Q: What does GGA-PBE give for 18R-zinc sulfide (+0.5% (0001) biaxial strain)?
A: The length of lattice vector a is 3.869 Å, the unit-cell edge length c is 56.48 Å, the calculated density is 3.979 g/cm^3, the mean nearest-neighbour (NN) spacing is 2.361 Å, the min. S–1NN distance is 2.358 Å and the maximum first-shell S–neighbour separation r<sub>max</sub> is 2.366 Å.
Measurements on unstrained ZnS (21R, R3m) find a = 3.82, c = 65.52 Å. Measurements on unstrained ZnS (α, P63mc) find a density of 3.98 g/cm³ (300 K).